DFT results

Formula; Space group; Method; Result
triclinic CaAuF6; P-1, No. 2; r²SCAN; "average Bader charge of Ca 1.73 e; average Bader charge of Au 1.91 e; average Bader charge of F -0.61 e"
rhombohedral La6ScTe8; R-3, No. 148; r2SCAN+rVV10; "average Bader charge of La 1.51 e; average Bader charge of Sc 1.47 e; average Bader charge of Te -1.32 e"
monoclinic Tl2Cr2SnSe6; C2/m, No. 12; r2SCAN+rVV10; "average Bader charge of Tl 0.59 e; average Bader charge of Cr 1.27 e; average Bader charge of Sn 1.37 e; average Bader charge of Se -0.85 e"
BaIr(PO4)2; C2/m; r²SCAN; "average Bader charge of Ba 1.72 e; average Bader charge of Ir 1.97 e; average Bader charge of P 3.86 e; average Bader charge of O -1.43 e"
ScOF; Pmmn; r2SCAN+rVV10; "average Bader charge of Sc 2.15 e; average Bader charge of O -1.35 e; average Bader charge of F -0.81 e"
hexagonal Sc3RuGa3Ge2; P-62m, No. 189; r²SCAN; "average Bader charge of Sc 1.54 e; average Bader charge of Ru -1.38 e; average Bader charge of Ga -0.06 e; average Bader charge of Ge -1.54 e"
triclinic GaSeS; P1, No. 1; r2SCAN+rVV10; "average Bader charge of Ga 1.20 e; average Bader charge of Se -0.32 e; average Bader charge of S -0.87 e"
wurtz-stannite Li2CdSnS4; -; r²SCAN; "average Bader charge of Li 0.89 e; average Bader charge of Cd 0.95 e; average Bader charge of Sn 1.63 e; average Bader charge of S -1.09 e"
tetragonal Rh2Pt9Ag; P4/mmm, No. 123; r²SCAN; "average Bader charge of Rh 0.31 e; average Bader charge of Pt -0.10 e; average Bader charge of Ag 0.32 e"
monoclinic BaAgAuF6; C2, No. 5; r²SCAN; "average Bader charge of Ag 0.78 e; average Bader charge of Ba 1.77 e; average Bader charge of Au 1.42 e; average Bader charge of F -0.66 e"
triclinic Ag2AlTeSe4; P1, No. 1; r2SCAN+rVV10; "average Bader charge of Ag 0.34 e; average Bader charge of Al 2.20 e; average Bader charge of Te 0.56 e; average Bader charge of Se -0.86 e"
cubic La4AuIn12; Im-3m, No. 229; r²SCAN; "average Bader charge of La 1.30 e; average Bader charge of Au -1.00 e; average Bader charge of In -0.35 e"
triclinic C15H10BrClO; P-1, No. 2; r2SCAN+rVV10; "average Bader charge of C 0.05 e; average Bader charge of H 0.08 e; average Bader charge of O -1.19 e; average Bader charge of Br -0.09 e; average Bader charge of Cl -0.24 e"
orthorhombic Sr2CuAl2; Immm, No. 71; r²SCAN; "average Bader charge of Sr 1.24 e; average Bader charge of Cu -1.49 e; average Bader charge of Al -0.50 e"
tetragonal Sr2AuAl7; P4mm, No. 99; r²SCAN; "average Bader charge of Sr 1.34 e; average Bader charge of Au -2.82 e; average Bader charge of Al 0.02 e"
RbLiP2O6; Fdd2; r²SCAN; "average Bader charge of Rb 0.92 e; average Bader charge of Li 0.91 e; average Bader charge of P 3.86 e; average Bader charge of O -1.59 e"
monoclinic Pu4C2Br5; C2/m, No. 12; r2SCAN+rVV10; "average Bader charge of Pu 1.53 e; average Bader charge of C -1.31 e; average Bader charge of Br -0.70 e"
orthorhombic CoPt3; Imm2, No. 44; r²SCAN; "average Bader charge of Co 0.68 e; average Bader charge of Pt -0.23 e"
rhombohedral TlAl(CO3)2; R-3, No. 148; r²SCAN; "average Bader charge of Tl 0.86 e; average Bader charge of Al 2.62 e; average Bader charge of C 2.40 e; average Bader charge of O -1.38 e"
hexagonal SrAl2O4; P6122, No. 178; r²SCAN; "average Bader charge of Sr 1.67 e; average Bader charge of Al 2.56 e; average Bader charge of O -1.70 e"
orthorhombic Ba2Sn3Sb; Fmmm, No. 69; r²SCAN; "average Bader charge of Ba 1.29 e; average Bader charge of Sn -0.58 e; average Bader charge of Sb -0.83 e"
monoclinic LiNbTe3O12; P2, No. 3; r²SCAN; "average Bader charge of Li 0.92 e; average Bader charge of Nb 2.90 e; average Bader charge of Te 3.44 e; average Bader charge of O -1.18 e"
YAuSi3; P2/m; r²SCAN; "average Bader charge of Y 1.72 e; average Bader charge of Au -1.38 e; average Bader charge of Si -0.11 e"
rhombohedral Ag12Ga6Al; R-3, No. 148; r²SCAN; "average Bader charge of Ag -0.17 e; average Bader charge of Ga 0.18 e; average Bader charge of Al 0.99 e"
monoclinic NaTlFeBr5; C2/c, No. 15; r2SCAN+U+rVV10; "average Bader charge of Na 0.87 e; average Bader charge of Tl 0.73 e; average Bader charge of Fe 1.43 e; average Bader charge of Br -0.60 e"
tetragonal Sr5Pb3F; I4/mcm, No. 140; r²SCAN; "average Bader charge of Sr 1.35 e; average Bader charge of Pb -1.95 e; average Bader charge of F -0.92 e"
orthorhombic Cu2CdSnSe2S2; Fmm2, No. 42; r²SCAN; "average Bader charge of Cu 0.48 e; average Bader charge of Cd 0.86 e; average Bader charge of Sn 1.36 e; average Bader charge of Se -0.72 e; average Bader charge of S -0.87 e"
rhombohedral Co4Ga3Sn; R-3m, No. 166; r²SCAN; "average Bader charge of Co -0.32 e; average Bader charge of Ga 0.32 e; average Bader charge of Sn 0.34 e"
La3Fe2Pd2Ge4; Immm; r²SCAN; "average Bader charge of La 1.58 e; average Bader charge of Fe 0.15 e; average Bader charge of Pd -0.90 e; average Bader charge of Ge -0.80 e"
Sc2Pt3; Fdd2; r²SCAN; "average Bader charge of Sc 1.68 e; average Bader charge of Pt -1.12 e"
monoclinic Rb2MgU2S6; C2/m, No. 12; r2SCAN+rVV10; "average Bader charge of Rb 0.82 e; average Bader charge of Mg 1.71 e; average Bader charge of U 2.10 e; average Bader charge of S -1.26 e"
tetragonal CaSc4Rh5; P4/mmm, No. 123; r²SCAN; "average Bader charge of Ca 1.26 e; average Bader charge of Sc 1.57 e; average Bader charge of Rh -1.51 e"